Calculated properties

Task: estimate the PBE result for a neutral native Hf interstitial in t-hafnium oxide (periodic cell with 24 atoms).
Answer: maximum atomic displacement in the host lattice 0.204 Å